## clean Pt(111), surface Pt atom (bonded to 9 Pt, and to I of the adsorbate; level with the adsorbate-free surface's top heavy atom; one of 6 alike) beside reacted SiH2I2 (split into SiH (on Pt), H (on Pt) and 2 × I (on Pt)), coverage 0.94 per nm²
r2SCAN ΔSCF on r2SCAN+rVV10 geometries results
remark: its lab check passed, but had no case like this; other products may be lower
Pt 4f7/2 binding energy (referenced to the Fermi level, calibrated to one measured line): 71.00 eV
XPS chemical shift of Pt 4f7/2 from the substrate component: -0.06 eV
initial-state contribution to the substrate-referenced platinum 4f7/2 binding-energy shift: -0.20 eV
final-state contribution to the Pt 4f7/2 core-level shift relative to the substrate peak: 0.14 eV